Crystal & Symmetry & Case & Functional & Result \\
\hline
Hf$_{2}$TcSi$_{2}$ & P4/mbm & - & DFT-r2SCAN & bulk modulus B$_{0}$ 183 GPa \\
Cd$_{2}$ZnO$_{3}$ & Imm2 & - & derived from HSE06, and from the study of doping limits (r2SCAN, against HSE06's band edges) & energy span from the hole-doping limit to the electron-doping limit 3.31 eV \\
IrSbS & Pca21 & - & HSE06 with spin-orbit coupling where it matters, averaged at 300 K, over all directions & direction-averaged hole mass from HSE06 0.77 m0 \\
Mg$_{4}$CdSe$_{5}$ & P3m1 & (11-20) surface & the study of adsorption in HSE06 (starting from r2SCAN+rVV10's structures) & adsorption energy E$_{ads}$ of CO calculated with the HSE06 hybrid functional -0.39 eV \\